rhombohedral ordered In<sub>0.4</sub>Ga<sub>0.2</sub>Al<sub>0.4</sub>P [R3m, no. 160] by PBEsol → heat of formation -0.37 eV atom⁻¹